Simulation summary

formula  space group  case  theory  remark  volume [Å³ per atom]
Ti4Pt4Ge3Si  Pmm2  -  r2SCAN  -  17.4
orthorhombic Ti₂Ta  Cmmm, #65  -  PBEsol  -  16.8
AlB2-type erbium disilicide  -  -  r2SCAN  not the ground state  18.6
trigonal Al₃Ga₂InSb₆  P3m1, #156  -  LDA  -  29.4
tetragonal AlZnMg₄  I422, #97  -  PET-OMAD-S (machine-learned potential)  -  20.2
hexagonal MoWHg₂N₄  P-6m2, #187  -  r2SCAN  -  13.0
trigonal Sn₄SSe₇  P3m1, #156  -  rVV10  -  26.6
cubic FeAlSr₆O₂  Fm-3m, #225  [111] axis strained uniaxially by -1.5%  r2SCAN  doubtful  27.4
rhombohedral GaScCO  R-3m, #166  -  r2SCAN  -  11.9
hexagonal BiAlNaH  P6₃mc, #186  -  r²SCAN+D3(BJ)  -  22.9
monoclinic MgAg₂GeSe₂Te₂  C2, #5  -  SevenNet-0 (machine-learned potential)  -  29.7
tetragonal Ga₂MgSiN₄  I-42m, #121  P = 6 GPa  r²SCAN+D3(BJ)  -  10.5